Relaxed structures from a DFT study of an O vacancy near the interface of SiO2 on the polar faces of GaN

They can include metastable forms and reference structures, such as a clean host or a free molecule. Learned potentials proposed many of the starting structures, and made any amorphous part.

A reaction's end (Ga79H7N75O72Si33, charge +1), relaxed in r2SCAN:
266
Lattice="11.4786 0 0 -0.4415 11.4701 0 0.483 -0.349 25.1699" pbc="T T T"
N 2.297 8.858 0.428
N 8.453 7.226 0.5
N 4.585 11.134 0.6
N 9.386 4.205 0.686
N 6.249 4.895 0.739
N 3.22 5.745 0.713
N 0.119 6.495 0.731
N 5.403 8.028 0.685
N 1.882 0.474 0.833
N 1.006 3.481 0.847
N 10.705 9.58 0.814
N 7.712 10.364 0.821
N 10.307 1.204 0.896
N 7.196 1.94 0.888
N 4.108 2.736 0.965
Ga 4.066 9.367 1.223
Ga 8.013 5.448 1.269
Ga 1.886 7.077 1.281
Ga 10.251 7.756 1.262
Ga 7.187 8.566 1.334
Ga 1.025 10.104 1.316
Ga 6.753 0.129 1.385
Ga 3.709 0.898 1.359
Ga 8.974 2.45 1.435
Ga 2.76 4.007 1.441
Ga 11.123 4.749 1.378
Ga 4.996 6.215 1.375
Ga 0.559 1.714 1.5
Ga 5.877 3.199 1.525
Ga 9.445 10.903 1.488
N 10.248 7.786 3.243
N 4.087 9.328 3.218
N 6.749 0.128 3.341
N 3.673 0.898 3.332
N 11.145 4.732 3.325
N 8.058 5.505 3.252
N 4.984 6.265 3.312
N 1.897 7.056 3.253
N 7.186 8.546 3.277
N 1.018 10.079 3.275
N 0.579 1.684 3.417
N 8.95 2.448 3.383
N 5.866 3.199 3.436
N 2.763 3.986 3.37
N 9.412 10.854 3.409
Ga 0.117 6.532 3.911
Ga 8.504 7.27 3.94
Ga 5.409 8.059 3.927
Ga 2.345 8.827 3.935
Ga 10.738 9.551 3.949
Ga 1.907 0.384 3.971
Ga 10.284 1.177 4.027
Ga 7.189 1.908 4.011
Ga 4.081 2.687 4.005
Ga 0.998 3.479 4.003
Ga 9.372 4.248 3.968
Ga 6.314 5.005 3.983
Ga 3.214 5.778 3.954
Ga 7.633 10.325 3.976
Ga 4.541 11.088 3.964
N 1.894 0.38 5.923
N 7.175 1.914 5.945
N 0.997 3.461 5.932
N 9.371 4.245 5.916
N 6.305 5.003 5.928
N 3.228 5.765 5.898
N 0.127 6.524 5.881
N 8.505 7.279 5.9
N 5.424 8.053 5.897
N 2.349 8.831 5.895
N 10.747 9.56 5.902
N 7.636 10.324 5.928
N 4.545 11.09 5.927
N 10.286 1.163 5.972
N 4.077 2.692 5.954
Ga 8.94 2.451 6.543
Ga 11.148 4.732 6.534
Ga 1.907 7.041 6.511
Ga 10.27 7.793 6.541
Ga 6.756 0.128 6.574
Ga 3.651 0.892 6.562
Ga 0.594 1.671 6.573
Ga 5.859 3.215 6.556
Ga 2.751 3.994 6.558
Ga 8.055 5.51 6.593
Ga 4.985 6.273 6.573
Ga 7.188 8.548 6.574
Ga 4.11 9.311 6.58
Ga 1.015 10.08 6.582
Ga 9.415 10.819 6.554
N 1.933 7.044 8.44
N 6.767 0.129 8.531
N 3.644 0.892 8.516
N 0.61 1.659 8.532
N 8.925 2.446 8.471
N 5.848 3.217 8.503
N 2.722 4.004 8.498
N 11.144 4.709 8.478
N 4.993 6.266 8.537
N 10.265 7.794 8.496
N 7.2 8.551 8.54
N 9.437 10.804 8.505
N 8.04 5.503 8.557
N 4.126 9.307 8.558
N 1.019 10.084 8.562
Ga 10.271 1.166 9.027
Ga 0.163 6.515 9.002
Ga 7.168 1.938 9.136
Ga 4.053 2.721 9.064
Ga 9.376 4.213 9.134
Ga 4.549 11.123 9.133
Ga 1.91 0.385 9.239
Ga 0.981 3.453 9.185
Ga 6.271 4.975 9.23
Ga 3.217 5.766 9.176
Ga 8.514 7.278 9.202
Ga 5.464 8.02 9.209
Ga 2.334 8.79 9.163
Ga 10.751 9.537 9.218
Ga 7.676 10.333 9.178
N 10.239 1.174 10.907
N 3.99 2.751 10.95
N 0.23 6.514 10.868
N 7.132 1.943 11.087
N 9.362 4.195 11.076
N 3.232 5.757 11.1
N 2.373 8.795 11.125
N 7.743 10.357 11.131
N 4.54 11.14 11.12
N 0.909 3.422 11.209
N 6.229 4.94 11.238
N 8.515 7.263 11.184
N 5.493 8.04 11.235
N 1.932 0.389 11.313
N 10.799 9.479 11.265
Ga 4.136 9.328 11.491
Ga 11.113 4.833 11.599
Ga 6.802 0.149 11.713
Ga 3.751 1.038 11.738
Ga 0.443 1.569 11.703
Ga 8.926 2.406 11.676
Ga 5.727 3.11 11.715
Ga 10.356 7.589 11.667
Ga 9.542 10.896 11.691
Ga 2.724 3.992 11.792
Ga 8.022 5.441 11.766
Ga 1.899 6.984 11.792
Ga 4.93 6.246 11.932
Ga 7.277 8.608 11.902
Ga 1.094 10.019 11.97
O 10.647 6.024 13.059
O 10.951 0.303 13.207
O 4.891 2.039 13.206
H 2.724 3.935 13.318
H 1.675 6.892 13.299
O 8.935 1.981 13.445
O 6.642 -0.168 13.46
O 8.18 5.321 13.564
O 7.402 8.932 13.704
O 1.415 9.731 13.745
O 4.865 6.266 13.766
Si 9.61 5.571 14.232
Si 9.819 0.917 14.265
Si 7.07 10.353 14.42
Si 4.975 2.418 14.801
O 3.287 8.074 14.767
O 8.493 11.117 14.787
O 6.097 3.61 14.877
O 10.118 4.239 14.971
Si 2.409 9.419 14.958
O 3.491 10.635 15.035
Si 3.992 6.647 15.06
O 3.534 2.931 15.332
O 2.831 5.514 15.32
O 9.652 6.82 15.274
O 10.586 1.672 15.481
O 0.987 3.515 15.645
O 5.424 1.192 15.742
O 6.093 10.234 15.732
Si 10.903 3.203 15.92
Si 2.499 4.036 15.892
Si 4.729 11.078 15.992
O 7.41 5.811 16.055
Si 6.801 4.284 16.167
Si 8.551 6.927 16.431
O 1.648 9.245 16.398
O 4.833 6.796 16.485
O 7.914 3.267 16.741
O 8.212 8.503 16.681
O 10.618 9.652 16.9
O 5.631 4.441 17.291
O 10.386 3.372 17.472
O 2.605 4.126 17.489
Si 9.099 9.59 17.503
O 4.239 10.831 17.515
Si 0.6 9.412 17.592
O 8.26 10.959 17.695
Si 5.296 5.949 17.803
O 9.162 6.472 17.872
Si 8.864 3.199 18.057
O 1.005 10.666 18.556
O 6.62 6.435 18.656
O 8.662 1.812 18.847
Si 2.761 4.926 18.854
O 4.07 5.879 18.856
Si 4.94 -0.112 19.017
Si 8.096 0.308 18.982
O 1.48 5.963 19.048
Si 8.141 5.97 19.034
O 9.468 9.155 19.038
O 6.505 0.273 19.098
O 8.402 4.37 19.105
O 4.099 1.262 19.262
Si 1.092 7.537 19.251
O 2.884 3.752 19.946
Si 1.265 -0.099 20.029
O 4.078 10.132 20.022
O 1.695 1.453 20.129
O 2.24 8.22 20.127
Si 3.166 2.177 20.24
Si 9.521 10.131 20.347
O 8.203 11.047 20.338
O 8.569 6.67 20.431
O 10.754 11.162 20.418
O 11.216 7.002 20.538
H 11.418 6.051 20.596
Si 2.914 9.481 20.946
O 1.745 10.589 21.094
Si 9.697 7.384 21.313
O 9.685 8.974 21.465
O 3.942 2.237 21.65
O 5.311 0.053 22.332
O 3.24 8.901 22.421
Si 4.813 1.506 22.792
O 9.634 6.745 22.794
O 5.717 8.979 23.408
O 6.046 2.254 23.542
O 4.932 4.498 23.49
O 11.05 4.643 23.498
O 2.333 5.039 23.55
O 1.131 7.641 23.477
O 9.802 2.26 23.587
O 8.367 4.439 23.622
O 6.962 6.586 23.643
O 1.112 1.175 23.699
O 7.778 -0.24 23.775
O 4.259 6.928 23.797
O 8.343 8.649 23.767
Si 2.306 8.692 23.768
O 1.687 10.203 23.847
Ga 5.586 10.725 23.782
O 9.899 10.673 23.794
O 3.679 1.083 23.936
Si 8.512 7.062 23.947
Si 9.799 3.793 24.035
Ga 6.607 4.012 23.966
Ga 0.785 5.899 23.971
Ga 10.849 0.908 24.101
Si 3.78 5.389 24.09
Si 5.72 7.577 24.088
Si 2.312 0.287 24.244
Si 8.437 10.181 24.224
H 7.649 1.558 25.032
H 1.503 3.078 24.993
H 11.132 9.348 24.967
H 4.66 2.405 25.12

A reaction's end (Ga79H7N75O72Si33, charge +1), relaxed in r2SCAN:
266
Lattice="11.4786 0 0 -0.4415 11.4701 0 0.483 -0.349 25.1699" pbc="T T T"
N 2.313 8.857 0.428
N 8.466 7.221 0.508
N 4.602 11.136 0.603
N 9.394 4.201 0.693
N 6.261 4.898 0.739
N 3.233 5.746 0.714
N 0.129 6.496 0.722
N 5.418 8.031 0.683
N 1.897 0.476 0.837
N 1.021 3.483 0.845
N 10.721 9.582 0.816
N 7.729 10.374 0.836
N 10.324 1.204 0.899
N 7.21 1.942 0.891
N 4.125 2.739 0.968
Ga 4.082 9.367 1.22
Ga 8.027 5.448 1.27
Ga 1.895 7.076 1.272
Ga 10.264 7.754 1.257
Ga 7.205 8.569 1.329
Ga 1.04 10.104 1.316
Ga 6.768 0.134 1.391
Ga 3.727 0.902 1.356
Ga 8.989 2.449 1.437
Ga 2.774 4.01 1.44
Ga 11.134 4.752 1.369
Ga 5.01 6.218 1.371
Ga 0.574 1.718 1.5
Ga 5.895 3.204 1.525
Ga 9.464 10.905 1.493
N 1.913 7.062 3.248
N 10.264 7.792 3.242
N 4.105 9.334 3.216
N 6.767 0.136 3.346
N 3.691 0.905 3.331
N 11.161 4.737 3.323
N 8.075 5.51 3.255
N 5.003 6.271 3.31
N 7.204 8.553 3.277
N 1.035 10.085 3.276
N 0.597 1.692 3.418
N 8.968 2.452 3.386
N 5.886 3.206 3.437
N 2.78 3.993 3.37
N 9.432 10.861 3.414
Ga 3.232 5.787 3.946
Ga 0.134 6.539 3.904
Ga 8.521 7.275 3.937
Ga 5.428 8.065 3.922
Ga 2.363 8.832 3.929
Ga 10.756 9.556 3.947
Ga 1.925 0.391 3.966
Ga 10.303 1.184 4.028
Ga 7.209 1.916 4.013
Ga 4.101 2.694 3.999
Ga 1.014 3.487 4
Ga 9.389 4.253 3.967
Ga 6.332 5.012 3.982
Ga 7.651 10.33 3.974
Ga 4.559 11.094 3.96
N 1.913 0.393 5.922
N 7.199 1.926 5.95
N 4.102 2.704 5.948
N 1.017 3.473 5.934
N 9.389 4.252 5.918
N 6.326 5.014 5.928
N 3.25 5.779 5.891
N 0.146 6.536 5.875
N 8.524 7.286 5.9
N 5.446 8.063 5.893
N 2.37 8.841 5.89
N 10.765 9.57 5.902
N 7.658 10.334 5.929
N 4.567 11.1 5.924
N 10.307 1.174 5.975
Ga 3.674 0.905 6.548
Ga 2.778 4.009 6.542
Ga 11.164 4.747 6.526
Ga 1.926 7.052 6.503
Ga 10.289 7.803 6.536
Ga 6.778 0.138 6.57
Ga 0.613 1.682 6.571
Ga 8.963 2.46 6.551
Ga 5.883 3.226 6.556
Ga 8.075 5.519 6.595
Ga 5.007 6.285 6.568
Ga 7.209 8.558 6.57
Ga 4.132 9.321 6.572
Ga 1.035 10.089 6.571
Ga 9.434 10.832 6.555
N 1.952 7.057 8.434
N 6.792 0.143 8.527
N 3.672 0.911 8.501
N 0.632 1.679 8.542
N 8.953 2.452 8.485
N 5.877 3.232 8.505
N 2.758 4.026 8.481
N 11.159 4.732 8.47
N 5.019 6.282 8.532
N 10.284 7.808 8.489
N 7.223 8.563 8.537
N 4.149 9.32 8.55
N 9.458 10.823 8.509
N 8.062 5.511 8.563
N 1.04 10.096 8.55
Ga 10.292 1.174 9.049
Ga 0.181 6.536 9
Ga 7.191 1.948 9.141
Ga 4.08 2.738 9.055
Ga 1.014 3.496 9.142
Ga 9.398 4.221 9.143
Ga 4.574 11.139 9.118
Ga 1.945 0.392 9.204
Ga 6.292 4.991 9.234
Ga 3.245 5.787 9.167
Ga 8.536 7.29 9.199
Ga 5.488 8.035 9.205
Ga 2.358 8.804 9.151
Ga 10.769 9.551 9.21
Ga 7.697 10.345 9.179
N 4.018 2.77 10.94
N 0.249 6.536 10.868
N 10.29 1.181 10.953
N 7.158 1.951 11.094
N 9.387 4.196 11.091
N 3.26 5.786 11.091
N 2.395 8.818 11.112
N 7.759 10.37 11.126
N 4.558 11.162 11.093
N 0.956 3.488 11.16
N 8.534 7.273 11.182
N 5.512 8.059 11.232
N 10.815 9.487 11.229
N 1.964 0.409 11.301
N 6.244 4.961 11.251
Ga 0.533 1.656 11.537
Ga 4.16 9.355 11.475
Ga 11.132 4.861 11.599
Ga 6.819 0.155 11.716
Ga 3.786 1.057 11.733
Ga 8.952 2.405 11.71
Ga 5.754 3.124 11.711
Ga 10.373 7.612 11.66
Ga 9.55 10.883 11.731
Ga 2.766 4.026 11.777
Ga 8.044 5.453 11.768
Ga 1.922 7.008 11.783
Ga 4.944 6.278 11.946
Ga 7.295 8.622 11.898
Ga 1.092 10.034 11.932
O 10.662 6.034 13.07
O 4.894 2.027 13.196
O 10.764 0.048 13.318
H 2.748 3.943 13.302
H 1.717 6.906 13.292
O 6.12 11.209 13.434
O 8.877 1.907 13.455
O 8.19 5.325 13.565
O 7.433 8.92 13.705
O 1.383 9.702 13.701
O 4.801 6.362 13.778
Si 9.623 5.562 14.237
Si 9.721 0.827 14.31
Si 6.992 10.303 14.437
Si 4.962 2.395 14.797
O 6.061 3.608 14.872
O 10.126 4.205 14.938
O 3.163 8.059 14.932
Si 2.347 9.444 14.939
O 8.309 11.145 14.944
O 3.425 10.657 15.004
Si 3.938 6.644 15.106
O 3.514 2.882 15.332
O 2.817 5.463 15.326
O 9.65 6.791 15.304
O 10.554 1.623 15.465
O 0.973 3.452 15.642
O 5.426 1.157 15.722
O 5.966 10.124 15.703
Si 10.88 3.152 15.898
Si 2.478 3.987 15.899
Si 4.67 11.054 15.977
O 7.382 5.798 16.052
Si 6.777 4.272 16.165
Si 8.523 6.908 16.439
O 1.511 9.436 16.361
O 4.799 6.759 16.519
O 7.896 3.246 16.707
O 8.165 8.486 16.662
O 10.439 9.881 16.801
O 5.616 4.408 17.3
O 10.358 3.328 17.448
Si 0.419 9.731 17.445
O 2.577 4.075 17.498
Si 8.947 9.648 17.475
O 4.175 10.825 17.5
O 8.009 10.934 17.695
Si 5.27 5.908 17.833
O 9.126 6.476 17.884
Si 8.834 3.175 18.034
H 0.446 8.215 18.348
O 0.842 10.769 18.578
O 6.594 6.4 18.681
O 8.606 1.791 18.823
Si 2.732 4.855 18.875
O 4.038 5.812 18.88
Si 4.835 -0.118 19.011
Si 7.96 0.325 18.995
O 9.445 9.24 18.979
O 6.371 0.354 19.144
O 8.37 4.341 19.075
O 1.433 5.843 19.116
Si 8.127 5.944 19.054
O 3.923 1.205 19.243
Si 0.98 7.276 19.645
O 2.834 3.695 19.97
O 3.996 10.112 20.005
Si 1.142 -0.101 20.123
O 2.215 8.159 20.096
O 1.605 1.431 20.288
Si 3.092 2.134 20.292
O 8.086 11.049 20.325
O 8.576 6.609 20.449
Si 9.396 10.122 20.358
O 10.642 11.14 20.517
O 11.183 7.177 20.601
Si 2.857 9.429 20.93
O 1.644 10.489 21.076
Si 9.711 7.369 21.304
O 9.438 8.954 21.453
O 3.959 2.205 21.643
O 5.317 0.04 22.341
O 3.225 8.866 22.396
Si 4.83 1.496 22.799
O 9.654 6.763 22.812
O 5.705 8.975 23.401
O 6.063 2.25 23.539
O 4.934 4.484 23.496
O 11.067 4.616 23.521
O 2.34 5.048 23.549
O 1.133 7.649 23.488
O 9.8 2.244 23.602
O 8.378 4.431 23.625
O 6.972 6.575 23.645
O 1.123 1.162 23.696
O 7.794 -0.243 23.779
O 4.273 6.922 23.798
O 8.319 8.642 23.819
Si 2.319 8.685 23.77
O 1.73 10.207 23.842
Ga 5.604 10.718 23.786
O 9.915 10.657 23.803
O 3.692 1.095 23.945
Ga 0.779 5.9 23.947
Si 8.525 7.056 23.949
Si 9.806 3.781 24.04
Ga 6.617 4.014 23.963
Ga 10.861 0.898 24.101
Si 3.788 5.387 24.09
Si 5.735 7.574 24.085
Si 2.331 0.29 24.25
Si 8.451 10.177 24.237
H 7.666 1.561 25.035
H 1.516 3.085 24.992
H 11.144 9.35 24.97
H 4.679 2.415 25.123

A reaction's end (Ga79H7N75O72Si33, charge +1), relaxed in r2SCAN:
266
Lattice="11.4786 0 0 -0.4415 11.4701 0 0.483 -0.349 25.1699" pbc="T T T"
N 2.323 8.866 0.433
N 8.483 7.231 0.494
N 4.61 11.145 0.597
N 9.403 4.207 0.695
N 6.272 4.908 0.739
N 3.245 5.755 0.716
N 0.14 6.501 0.723
N 5.435 8.041 0.679
N 1.902 0.481 0.841
N 1.031 3.489 0.849
N 10.73 9.59 0.818
N 7.739 10.383 0.826
N 10.334 1.213 0.908
N 7.219 1.95 0.892
N 4.134 2.747 0.973
Ga 4.095 9.374 1.217
Ga 8.038 5.461 1.266
Ga 1.904 7.081 1.274
Ga 10.275 7.761 1.255
Ga 7.222 8.575 1.321
Ga 1.048 10.109 1.323
Ga 6.776 0.139 1.388
Ga 3.735 0.908 1.358
Ga 8.996 2.458 1.443
Ga 2.784 4.019 1.443
Ga 11.143 4.759 1.371
Ga 5.022 6.229 1.371
Ga 0.584 1.725 1.509
Ga 5.905 3.212 1.526
Ga 9.471 10.911 1.494
N 1.92 7.066 3.25
N 10.272 7.797 3.242
N 4.113 9.338 3.215
N 6.774 0.139 3.345
N 3.698 0.908 3.333
N 11.168 4.741 3.325
N 8.083 5.516 3.254
N 5.011 6.277 3.31
N 7.214 8.558 3.273
N 1.042 10.089 3.281
N 0.604 1.695 3.425
N 8.975 2.455 3.391
N 5.894 3.21 3.438
N 2.787 3.997 3.373
N 9.438 10.865 3.415
Ga 3.24 5.792 3.947
Ga 0.141 6.543 3.905
Ga 8.528 7.28 3.937
Ga 5.438 8.071 3.921
Ga 2.371 8.835 3.931
Ga 1.932 0.394 3.972
Ga 10.309 1.187 4.033
Ga 7.215 1.918 4.016
Ga 4.109 2.698 4
Ga 1.021 3.491 4.004
Ga 9.395 4.257 3.969
Ga 6.34 5.017 3.982
Ga 10.761 9.56 3.952
Ga 7.658 10.334 3.976
Ga 4.567 11.097 3.962
N 1.918 0.393 5.928
N 4.108 2.704 5.949
N 1.022 3.473 5.938
N 9.393 4.251 5.92
N 6.332 5.014 5.93
N 3.255 5.781 5.892
N 0.15 6.538 5.877
N 8.528 7.288 5.902
N 5.451 8.066 5.894
N 2.375 8.842 5.892
N 10.768 9.573 5.907
N 7.663 10.334 5.932
N 4.572 11.1 5.927
N 10.312 1.173 5.981
N 7.205 1.924 5.952
Ga 2.784 4.009 6.542
Ga 11.168 4.749 6.526
Ga 1.931 7.053 6.506
Ga 10.291 7.804 6.54
Ga 6.783 0.137 6.576
Ga 3.679 0.904 6.552
Ga 0.616 1.681 6.577
Ga 8.967 2.458 6.556
Ga 5.889 3.225 6.556
Ga 8.081 5.521 6.597
Ga 5.012 6.287 6.568
Ga 7.213 8.559 6.576
Ga 4.136 9.32 6.577
Ga 1.039 10.088 6.576
Ga 9.437 10.832 6.565
N 1.955 7.057 8.437
N 6.794 0.138 8.533
N 3.674 0.907 8.507
N 8.955 2.446 8.492
N 5.881 3.226 8.506
N 2.763 4.024 8.48
N 11.16 4.73 8.469
N 5.023 6.28 8.533
N 10.283 7.807 8.494
N 7.223 8.563 8.544
N 9.456 10.82 8.522
N 0.634 1.674 8.551
N 8.067 5.511 8.565
N 4.149 9.316 8.556
N 1.041 10.091 8.557
Ga 0.182 6.535 8.998
Ga 10.293 1.169 9.062
Ga 7.192 1.941 9.149
Ga 4.083 2.735 9.056
Ga 1.019 3.497 9.136
Ga 9.401 4.217 9.142
Ga 4.575 11.133 9.127
Ga 1.948 0.385 9.21
Ga 6.295 4.986 9.23
Ga 3.248 5.785 9.166
Ga 8.535 7.29 9.207
Ga 5.488 8.031 9.213
Ga 2.359 8.802 9.163
Ga 10.77 9.548 9.22
Ga 7.694 10.341 9.197
N 4.018 2.764 10.942
N 0.248 6.533 10.865
N 10.296 1.173 10.971
N 7.156 1.939 11.104
N 9.389 4.187 11.089
N 3.263 5.782 11.089
N 2.391 8.813 11.128
N 7.75 10.364 11.149
N 4.555 11.155 11.1
N 0.962 3.49 11.15
N 6.248 4.95 11.239
N 8.529 7.273 11.194
N 5.508 8.05 11.241
N 10.812 9.482 11.239
N 1.963 0.398 11.319
Ga 0.544 1.661 11.521
Ga 4.157 9.347 11.49
Ga 11.133 4.856 11.591
Ga 6.81 0.148 11.746
Ga 3.784 1.052 11.738
Ga 8.951 2.399 11.719
Ga 5.754 3.118 11.711
Ga 10.373 7.605 11.664
Ga 9.544 10.873 11.749
Ga 2.769 4.023 11.776
Ga 8.043 5.446 11.761
Ga 1.921 6.998 11.785
Ga 4.952 6.261 11.942
Ga 7.284 8.617 11.926
Ga 1.085 10.02 11.963
O 10.66 6.026 13.059
O 4.884 2.017 13.201
H 2.738 3.936 13.299
H 1.703 6.867 13.289
O 10.716 -0.001 13.356
O 8.853 1.89 13.458
O 6.054 11.187 13.457
O 8.188 5.3 13.555
O 7.362 8.913 13.741
O 1.344 9.644 13.736
O 4.849 6.253 13.777
Si 9.621 5.546 14.222
Si 9.683 0.81 14.328
Si 6.931 10.3 14.477
Si 4.943 2.393 14.798
O 3.279 8.059 14.787
O 6.067 3.577 14.878
O 10.131 4.191 14.916
Si 2.322 9.345 14.959
O 8.246 11.152 14.965
Si 3.972 6.617 15.076
O 3.309 10.634 15.113
O 3.504 2.908 15.32
O 2.801 5.487 15.314
O 9.645 6.78 15.28
O 10.533 1.617 15.467
O 0.972 3.449 15.637
O 5.353 1.148 15.743
O 5.9 10.143 15.758
Si 10.879 3.146 15.888
Si 2.469 4.009 15.894
O 7.366 5.802 16.023
Si 4.588 11.054 16.019
Si 6.778 4.272 16.156
Si 8.509 6.907 16.405
O 1.543 9.105 16.393
O 4.798 6.754 16.509
O 8.157 8.493 16.6
O 7.914 3.267 16.7
O 10.56 9.633 17.042
O 5.626 4.411 17.299
O 10.374 3.348 17.439
O 2.588 4.096 17.489
Si 8.984 9.55 17.509
Si 0.516 9.137 17.617
O 4.056 10.869 17.563
O 8.209 10.956 17.685
Si 5.281 5.912 17.831
O 9.122 6.487 17.848
Si 8.852 3.211 18.026
H 2.06 10.881 18.028
O 1.192 10.663 18.444
O 6.607 6.415 18.671
O 8.618 1.827 18.814
Si 2.713 4.911 18.856
O 4.057 5.818 18.882
Si 8.08 0.325 18.966
O 1.448 5.937 19.022
Si 8.147 5.977 19.05
O 9.175 9.05 19.043
Si 4.922 -0.122 19.068
O 6.48 0.244 19.065
O 8.389 4.371 19.07
O 4.049 1.229 19.321
Si 0.961 7.428 19.446
O 2.82 3.722 19.946
Si 1.273 -0.14 20.038
O 4.067 10.104 20.041
O 2.249 8.179 20.079
O 10.775 10.934 20.114
O 1.656 1.409 20.156
Si 3.127 2.177 20.285
Si 9.415 10.049 20.303
O 8.222 11.126 20.336
O 8.612 6.629 20.447
O 11.219 7.228 20.512
Si 2.905 9.398 20.938
O 1.725 10.518 21.072
Si 9.784 7.384 21.274
O 9.542 8.984 21.484
O 3.912 2.245 21.683
O 5.321 0.073 22.33
O 3.246 8.861 22.416
Si 4.824 1.522 22.808
O 9.694 6.777 22.791
O 5.724 8.99 23.398
O 6.065 2.269 23.539
O 4.948 4.499 23.493
O 11.084 4.617 23.527
O 1.135 7.663 23.504
O 9.809 2.253 23.602
O 8.392 4.444 23.623
O 2.354 5.062 23.552
O 6.997 6.592 23.633
O 1.134 1.168 23.691
O 7.803 -0.232 23.77
O 4.295 6.933 23.803
Si 2.326 8.691 23.782
O 8.345 8.656 23.802
O 1.741 10.216 23.837
Ga 5.611 10.736 23.774
O 9.927 10.68 23.799
Ga 0.79 5.91 23.943
Si 8.556 7.069 23.923
O 3.703 1.097 23.959
Si 9.817 3.79 24.042
Ga 6.63 4.032 23.964
Ga 10.872 0.916 24.118
Si 3.802 5.401 24.091
Si 5.758 7.586 24.08
Si 8.463 10.19 24.226
Si 2.337 0.295 24.256
H 7.677 1.57 25.035
H 1.526 3.091 24.995
H 11.156 9.357 24.971
H 4.689 2.423 25.129
